First-principles data

Ge2Ga2Te5 (P-3m1), +2.4% biaxial strain in the (0001) plane
functional: rev-vdW-DF2
⟨σ_∥⟩ (tension positive): 1.515 GPa